DFT results

| formula | space group | case | functional | remark | result |
|---|---|---|---|---|---|
| Ga$_{4}$GeSb$_{2}$Se | I-42m | - | r2SCAN+rVV10 | - | lattice thermal conductivity along a at 300 K by the Boltzmann equation in r2SCAN 10.20 W/(m K); lattice thermal conductivity along b at 300 K by the Boltzmann equation in r2SCAN 10.20 W/(m K); lattice thermal conductivity along c at 300 K by the Boltzmann equation in r2SCAN 9.32 W/(m K); free path beyond which half of the heat is carried at 300 K by the Boltzmann equation in r2SCAN 99.9 nm; mean lattice thermal conductivity with one isotope of each element at 300 K by the Boltzmann equation in r2SCAN 10.09 W/(m K); share of the heat-carrying phonons' scattering that is by four-phonon collisions at 300 K by the Boltzmann equation in r2SCAN 11.0 % |
| LiVO$_{3}$ (lithium metavanadate) | R3c | (11-23) slab | r2SCAN+rVV10 | may be polar | surface energy 0.99 J/m2 |
| Al$_{2}$Mo$_{3}$O$_{8}$ | P6$_{3}$mc | no spin | r²SCAN | - | volume 10.3 Å³/atom |
| MoOs$_{3}$ | Pmm2 | - | r²SCAN | - | density 19.25 g/cm³; cohesive energy 7.51 eV/atom; states at Fermi level 0.731 per eV per atom |
| Nb2V4O9 | P3c1 | - | r2SCAN+U with independent particles and r2SCAN+U's gap, where absorption reaches 1 per μm | by direct transitions alone, 0.28 eV above the indirect gap | photon energy at which absorption reaches 1 per μm 0.88 eV |
| RaN$_{4}$ | Pnma | - | r²SCAN | - | volume 17.4 Å³/atom |
| SrBr$_{2}$ (strontium bromide) | Pbca | - | G0W0 with spin-orbit coupling | - | theoretical band gap 6.98 eV |
| Ti$_{2}$ONF$_{2}$ | P4/mmm | - | r²SCAN | - | formation energy -2.97 eV/atom |
| K$_{2}$ReN$_{3}$ | Cmcm | - | r2SCAN+rVV10 | - | volume 20.0 Å³/atom |
| TmBO$_{3}$ (thulium borate) | P-62c | - | PBE0 | 4f levels left out | theoretical least direct gap 6.59 eV |
| BN (boron nitride) | P6$_{3}$/mmc | carriers: holes | PBEsol, with the gap widened to HSE06's | - | electronic permittivity with the gap widened to HSE06's 3.5; static permittivity with the gap widened to HSE06's 4.8 |
| KBa$_{6}$Nb$_{3}$O$_{13}$ | P4mm | - | r²SCAN | - | theoretical band gap 0.00 eV |